First-principles data

DFT (PBE) predicts that Co4MnW3P4 [Pm, no. 6] has a mean distance from W to its 15 nearest neighbours of 2.758 Å and a mean distance from Mn to its 15 nearest neighbours of 2.751 Å.